Computed values

Compound, Method, d_min(adatom–Ni) at the lowest-energy adsorption site [Å], "Adatom z coordinate at its ground-state site, with the clean surface's topmost atom at z = 0 [Å]", Bader charge at the most stable site [e], Magnitude of the Hirshfeld atomic spin population N↑ − N↓ of the adatom at the minimum-energy site [μB], Energy of the hcp hollow relative to the fcc hollow [eV]
a single Ni adatom on Ni(111) under 3% of biaxial tension, RPBE, 2.32, 1.75, 0.04, 0.93, -0.009